First-principles data

Crystal; System; Method; Remark; Result
dissociation of adsorbed cyclo[C(CHO)CHCHCHCH] into cyclo[C(CO)CHCHCHCH]* and H* on Ir(100); -; harmonic transition-state theory on optB88-vdW//rev-vdW-DF2; the same calculation in rev-vdW-DF2 missed its lab check on barriers; "log10(kf/s⁻¹) at 200 °C 6.2; log10(kf/s⁻¹) at 300 °C 7.4; log10(kf/s⁻¹) at 400 °C 8.2; log10 of the reverse rate constant in s⁻¹ at 300 °C, per site at unit coverages 4.4"
rock-salt MgO; rhodium-on-magnesium substitution, most favourable atomic arrangement for each defect charge; DD-r²SCAN; not checked against measurements; "transition level ε(0/−1) measured from the VBM 5.44 eV; rate of change with pressure of ET − EV for the (0/-1) level 33 meV/GPa; ∂(E_CBM − ε(0/-1))/∂P 32 meV/GPa"